Compound, Symmetry, Case, Functional, Remark, Result
Mg2Co4As3P, Amm2, -, DFT (PBEsol), -, bulk elastic modulus 127 GPa
TaVCuPtPd12, Immm, -, DFT (r2SCAN), -, density ρ 12.48 g cm⁻³; avg. NN distance r_NN 2.696 Å; lattice parameter a 7.659 Å; b 7.807 Å; unit cell dimension c 7.864 Å; average distance between V and its 12 nearest neighbours 2.725 Å
Ag-In compound AgIn5, -, "(010) surface slab, around 13 angstroms thick, outermost indium swapped out for gallium", optB88-vdW, -, E_vac − E_F 4.5 eV
Pd4SiP, I41/amd, -, MS-PBEl, doubtful: it includes the strain energy of another functional's geometry, E_form -0.5 eV per atom
TiZr2TaSe8 (titanium zirconium tantalum selenide), C2/m, "neutral missing selenium atom (site 3 of 4), 24-atom supercell", HSE06+D3(BJ), -, electronic density of states near the Fermi level (within about 0.4 eV) 0.141 states/eV per atom
KMoPO5Cl, P4/nmm, "(100) surface plane, d_slab = 6.4 Å", HISS, -, largest on-site spin moment 0.508 Bohr magnetons
La-Zn-Pb compound La5ZnPb3, P6_3/mcm, -, vdW-DF3-opt1, -, E_form -0.6 eV per atom
Sr2CdO3, Immm, -, hybrid DFT (HSE06), -, calculated E_g 1.8 eV
CdZnSe2 (cadmium zinc selenide), Pmn2_1, -, PET-MAD-S 1.6 (machine-learned potential), -, bulk elastic modulus 53 GPa
Fe-Rh compound Fe5Rh3, Im-3m, -, TM, -, magnetic moment per atom 2.3 μ_B/atom
Ca-Y-Pd-Ga compound CaYPd4Ga2, P-6m2, "neutral missing gallium atom, 32-atom supercell", DFT (r2SCAN), -, mean outward displacement of first-shell atoms from the defect site -0.001 Å; largest displacement magnitude among host-lattice atoms 0.066 Å
Sc-V-Ru compound ScV4Ru5, P4/mmm, "(110) surface plane, d_slab = 6.4 Å", hybrid DFT (HSE06), -, E_vac − E_F 4.6 eV
CaMn2NP, -, "(100) surface slab, roughly 7 angstroms thick, using the ordered phase's crystallographic axes, outermost manganese atoms replaced by nickel", DFT (PBEsol), -, magnetic moment per atom 0.2 μ_B/atom
Sr2Au6Ge3 (strontium gold germanide), P31m, "neutral missing gold atom (3-fold site), 33-atom supercell", OFR2, -, electronic density of states near the Fermi level (within about 0.4 eV) 0.409 states/eV per atom
four-layer hexagonal barium ruthenate, -, "bismuth atom occupying a ruthenium lattice site, 1 of 8 replaced", DFT (r2SCAN), -, energy of substitution 1.3 eV
Pd-Au-Cu compound Pd5AuCu8, Amm2, -, DFT (r2SCAN), -, electronic density of states near the Fermi level (within about 0.4 eV) 0.374 states/eV per atom
Co-Ag-Al compound Co2AgAl, P-6m2, "(11-20) surface plane, d_slab = 6.7 Å", hybrid DFT (HSE06), -, E_vac − E_F 4.2 eV
Ti-W compound Ti4W, P2_1/m, "(001) surface plane, d_slab = 6.9 Å", DFT (PBEsol), -, surface energy per unit area 2.1 J/m2
In4AlAsSb4, P1, "magnesium atom occupying an indium lattice site (site 2 of 4), 1 of 12 replaced", hybrid DFT (HSE06), -, calculated maximum bandgap in the neighbourhood of the Fermi energy 0.393 eV; calculated occupied-unoccupied gap 0.000 eV
Pd-Au-Sn compound Pd2AuSn4, R-3m, "(10-11) surface plane, d_slab = 3.7 Å", PET-OMat-S (machine-learned potential), -, surface energy per unit area 0.5 J/m2
HfZr2TiSi8, Amm2, "Ta substituting for Zr, 1 in 8", hybrid DFT (HSE06), -, energy of substitution 1.3 eV
HfTa2MoC3 (hafnium tantalum molybdenum carbide), R3m, -, SevenNet-l3i5 (machine-learned potential), -, E_form -0.5 eV per atom
Ir-Co-Al compound IrCo2Al, P4/mmm, "(110) surface plane, d_slab = 5.5 Å", DFT (LDA), doubtful: it includes the strain energy of another functional's geometry, surface energy per unit area 3.4 J/m2
Mg-Sc-Fe compound MgSc3Fe2, P4/mmm, "(110) surface plane, d_slab = 11.0 Å", hybrid DFT (HSE06), -, electronic density of states near the Fermi level (within about 0.2 eV) 0.379 states/eV per atom; spin polarization near the Fermi level 51.94 %; largest on-site spin moment 3.128 Bohr magnetons
BaGeP2, I-42d, "(110) surface plane, d_slab = 10.2 Å", hybrid DFT (HSE06), -, ionisation energy 4.5 eV
HfIn7Bi8, Imm2, middle pair, hybrid DFT (HSE06), -, electronic density of states near the Fermi level (within about 0.4 eV) 0.346 states/eV per atom
TaVGe (tantalum vanadium germanide), Pnma, "(010) surface plane, d_slab = 3.4 Å", r2SCAN+D3(BJ)-ATM, -, surface energy per unit area 2.8 J/m2
Ta-V-Ru-Al compound TaVRuAl, F-43m, "(110) surface plane, d_slab = 6.6 Å", v2-sregTM, -, electronic density of states near the Fermi level (within about 0.2 eV) 0.821 states/eV per atom; spin polarization near the Fermi level 29.12 %; largest on-site spin moment 1.976 Bohr magnetons
HgCoC4N4S4, C2, "neutral cobalt self-interstitial, 28-atom supercell", r2SCAN+rVV10, doubtful: it relaxed to a cell whose proportions differ from the given one's by over 8%, total spin magnetic moment of the cell 7 Bohr magnetons; largest on-site spin moment 2.490 Bohr magnetons
MnCo3Pt7Ni5, Imm2, -, MACE-MPA-0 (machine-learned potential), -, E_form -0.1 eV per atom
YScInN3 (yttrium scandium indium nitride), Pmmn, "(010) surface plane, d_slab = 11.8 Å", SCAN+rVV10, -, conduction band minimum below the vacuum level 2.5 eV
Rb2Cu2STe, Amm2, "nitrogen atom occupying a sulfur lattice site, 1 of 6 replaced", hybrid DFT (HSE06), -, energy of substitution 4.2 eV